DD-PBE0 on HSE06 geometries predicts that the Fe–As complex (FeGa–AsN) in GaN (charge 0, spin 5/2, about C3v symmetry, nucleus: Ga with 4 N at 1.96 to 1.97 Å, 5.62 Å from the atom with the most spin) has a quadrupole coupling eQVzz/h of ⁶⁹Ga of 5.77 MHz and a net spin on the atom (in its Voronoi cell) of 0.005 electrons.